Computed values

V4NiPd2 (Cmmm) by mBEEF (remark: doubtful: it includes the strain energy of another functional's geometry) -> energy of mixing from V4Ni3 and V4Pd3 in the P6/mmm structure -3.222 meV/atom
V4Ni2Pd (Cmmm) by mBEEF (remark: doubtful: it includes the strain energy of another functional's geometry) -> energy of mixing from V4Ni3 and V4Pd3 in the P6/mmm structure 1.178 meV/atom